HSE06 gives a film, in (001) orientation, of SnCu3 (~10 Å thick, outermost Sn replaced by Al) a work function of 4.5 eV. HSE06 gives the Ga2Ni4La3 (010) surface (C2/m) (8.4-Å-thick slab) a density of states within about 0.2 eV of the Fermi level of 0.575 states/eV per atom. r²SCAN gives Rb2AsOF5 (I4mm) a bulk modulus of 21 GPa. SevenNet-0 (machine-learned potential) predicts that Ti6AlInO2 (Amm2) has a bulk modulus of 123 GPa. optB88-vdW predicts that a molybdenum-for-tantalum substitution in theta-TaN (P-6m2) (1 of 18 replaced) has a density of states within about 0.4 eV of the Fermi level of 0.088 states/eV per atom. r²SCAN gives VTa5CN5 (P3m1) a lattice constant a of 2.930 Å and a lattice constant c of 17.01 Å. PET-MAD-S 1.6 (machine-learned potential) predicts that the tetragonal GeP (110) surface (I4mm) (7.5-Å-thick slab) has a surface energy of 0.6 J/m2. rev-vdW-DF2 gives the SrHSBr (11-20) surface (P63mc) (9.3-Å-thick slab) an ionization potential of 6.1 eV. r2SCAN+D3(BJ)+SOC gives a magnesium-for-platinum substitution in L12 AgPt3 (1 of 24 replaced) a density of states within about 0.4 eV of the Fermi level of 0.826 states/eV per atom. MS0 predicts that an arsenic-for-nitrogen substitution (site 2 of 2) in AgAuC4N4 (P2/c) (1 of 16 replaced) (remark: doubtful: it includes the strain energy of another functional's geometry) has a substitution energy of 2.2 eV. r²SCAN predicts that Ba2Ca3Ag2 (C2/m) has a lattice constant a of 13.11 Å, a lattice constant b of 4.469 Å, a lattice constant c of 10.20 Å, a density of 3.729 g/cm³, a mean distance to the nearest neighbour of 3.233 Å and a β of the conventional cell of 114.5 °. r2SCAN+SOC gives GaAlIn2Sc8 (Imm2) a density of states within about 0.4 eV of the Fermi level of 1.069 states/eV per atom. HSE06 gives a neutral barium monovacancy (site 1 of 2) in WIn2Ba3O9 (P-3m1) (45-atom supercell) a calculated widest gap near the Fermi level of 3.167 eV, a calculated gap between filled and empty levels of 0.000 eV, a net spin moment of the cell of 2 μB and a largest spin moment on one atom of 0.331 μB. GGA-PBEsol gives Pt substituting for Ag (14-fold site) in La4PdAg3 (P4/mmm) (1 in 12) a substitution energy of -1.7 eV. GGA-PBEsol predicts that ZrMgK2SeS3 (Pm) has an electron effective mass of 0.57 m_e. optB88-vdW predicts that a germanium-for-copper substitution in Al2CuO4 (Fddd) (1 of 4 replaced) (remark: doubtful: it includes the strain energy of another functional's geometry) has a substitution energy of -2.2 eV. LDA predicts that a neutral Zn-on-Al antisite in Y2ZnAl (Amm2) (24-atom cell, from the pure elements) (remark: doubtful: it includes the strain energy of another functional's geometry) has a formation energy of 0.3 eV. r2SCAN+rVV10 predicts that a neutral Ga vacancy in FeNi6Ga (P4/mmm) (32-atom cell) has a density of states within about 0.4 eV of the Fermi level of 0.609 states/eV per atom, a spin polarisation near the Fermi level of -47.58 %, a net spin moment of the cell of 26.15 μB and a largest spin moment on one atom of 3.208 μB. r2SCAN+D3(BJ)-ATM gives a neutral Rb vacancy in RbSnCl3 (R-3) (30-atom cell, from the pure elements) (remark: doubtful: it includes the strain energy of another functional's geometry) a formation energy of 4.5 eV. r2SCAN+SOC predicts that the InTa4 (100) surface (C2/m) (6.8-Å-thick slab) (remark: doubtful: it includes the strain energy of another functional's geometry) has a surface energy of 3.6 J/m2. HSE06 predicts that the MoTaO4 (100) surface (Cmmm) (10.4-Å-thick slab) has a density of states within about 0.2 eV of the Fermi level of 0.285 states/eV per atom. LAK predicts that the (101) surface of RbCaCl3 (P4/mbm) (8.7 Å film) has a calculated smallest direct gap of 5.271 eV. LDA predicts that Hg substituting for Al in AlSb (Pa-3) (1 in 16) (remark: doubtful: it includes the strain energy of another functional's geometry) has a substitution energy of 0.5 eV. HISS gives an aluminum-for-tin substitution in Sn2In2Sr3 (Immm) (1 of 10 replaced) a density of states within about 0.4 eV of the Fermi level of 0.252 states/eV per atom.